Calculated properties

GGA-PBE gives sodium disulfide (NaS) [P6̄2m] (under 6 GPa pressure) an enthalpy relative to the P63/mmc phase of 15.58 meV/atom.

non-SCC DFTB (tight binding) predicts that beta-quartz silicon dioxide (under 4 GPa pressure) has an enthalpy relative to the P63/mmc phase of -104.5 meV/atom.

PET-MAD-S 1.6 (machine-learned potential) predicts that GaP [P-6m2] (at 1.5 GPa) (remark: doubtful: it includes the strain energy of another functional's geometry) has an enthalpy relative to the P63/mmc phase of -40.85 meV/atom.

PET-MAD-S 1.6 (machine-learned potential) gives beta-gallium(III) nitride (under 1.5 GPa pressure) (remark: doubtful: it includes the strain energy of another functional's geometry) an enthalpy relative to the P63/mmc phase of -461.5 meV/atom.

GGA-PBE gives RbI [P63/mmc] (at 1 GPa, started as wurtzite) an enthalpy relative to the P63/mmc phase of 89.64 meV/atom.